First-principles data

We ran r²SCAN on a (100)-oriented slab of BaRuZnP (thickness: approx. 8 Å, indexing: ordered cell) and found that its DOS within ~0.2 eV of EF is 0.494 states/eV per atom.
When the MgHg3S3Se(11-20) surface [#160] (thickness t = 10.4 Å) is calculated with PET-MAD-S 1.6 (machine-learned potential), the surface formation energy is 0.31 J/m^2.